DFT results

| Formula | Case | Functional | Remark | Energy cost of removal at the easiest site found, with any ligands abstracted from the surface [eV] |
|---|---|---|---|---|
| Si(110), with one H on each top Si atom, after adsorbing 1.6 H per nm² | removal of one surface atom as SiH2(g), 1.25 nm² cell | RPBE//r2SCAN+rVV10 | not checked against measurements; a rebuilt layer, which a real surface needn't reach; an upper bound | 2.98 |
| bare Cu(110) following bromine adsorption, 16.7 × 10¹⁴ cm⁻² Br added | removal of one surface atom as Cu(g), 0.72 nm² cell | r2SCAN+rVV10 | not checked against measurements; a rebuilt layer, which a real surface needn't reach; an upper bound | 5.02 |